| crystal | case | method | remark | initial-state chemical shift of the O 1s binding energy from its mean in the defect-free film [eV] | initial-state O 1s core-level shift (CLS) from the same atom's binding energy in the pristine structure [eV] |
|---|---|---|---|---|---|
| amorphous InGaZnO4 | O atom (bonded to 1 Ga and 3 Zn; 2.77 Å from the defect) at interstitial H (charge -1; as a hydroxyl; nearest metals Zn at 2.4 Å, Zn at 2.4 Å, Zn at 2.4 Å, Zn at 2.9 Å and Zn at 3.0 Å) | r2SCAN | not checked against measurements; a learned potential made the glass; metals trap two of the electrons, and in HSE06 such forms are almost never as stable as charge +1; includes a lasting rearrangement of the glass; without the cell's charged background, about 0.2 eV higher per unit of positive charge; with the core hole its sign may differ | 0.49 | 0.03 |